{"formula": "Cd₂HgSeTe₂", "sg": "P3m1, #156", "xc": "Stillinger-Weber (force field)", "elastic constant C44 [GPa]": 17.84, "Poisson's ratio (Hill)": 0.310, "polycrystalline longitudinal sound velocity [km/s]": 3.294, "polycrystalline shear wave velocity [km/s]": 1.727, "elastic-constant Debye temperature TD [K]": 181.3}
{"formula": "PtCuAl₄", "sg": "P4/mmm, #123", "xc": "PET-MAD-S 1.6 (machine-learned potential)", "elastic constant C44 [GPa]": 53.37, "Poisson's ratio (Hill)": 0.308, "polycrystalline longitudinal sound velocity [km/s]": 5.287, "polycrystalline shear wave velocity [km/s]": 2.786, "elastic-constant Debye temperature TD [K]": 363.1}
{"formula": "Sn2CGe", "sg": "R3m", "xc": "MACE-MPA-0 (machine-learned potential)", "elastic constant C44 [GPa]": 23.21}
{"formula": "ZrTi₃VN₅", "sg": "I4mm, #107", "xc": "MACE-MPA-0 (machine-learned potential)", "elastic constant C44 [GPa]": 102.0}
{"formula": "AuAg₆", "sg": "R3̄, #148", "xc": "PET-OMat-S (machine-learned potential)", "elastic constant C44 [GPa]": 18.70}
{"formula": "GaAlAsSb", "sg": "P3m1, #156", "xc": "DFT-PBE", "remark": "doubtful", "elastic constant C44 [GPa]": 26.24, "Poisson's ratio (Hill)": 0.285, "empirically predicted hardness HV [GPa]": 4.100, "polycrystalline longitudinal sound velocity [km/s]": 4.455, "polycrystalline shear wave velocity [km/s]": 2.442, "elastic-constant Debye temperature TD [K]": 271.0}
{"formula": "MgCd₂ZnTe₄", "sg": "I4̄, #82", "xc": "PBE+D3(BJ)", "elastic constant C44 [GPa]": 14.90}
{"formula": "In₃P₂As", "sg": "I4̄m2, #119", "xc": "DFT (r2SCAN)", "elastic constant C44 [GPa]": 43.01, "Poisson's ratio (Hill)": 0.285, "polycrystalline longitudinal sound velocity [km/s]": 4.645, "polycrystalline shear wave velocity [km/s]": 2.545, "elastic-constant Debye temperature TD [K]": 282.9}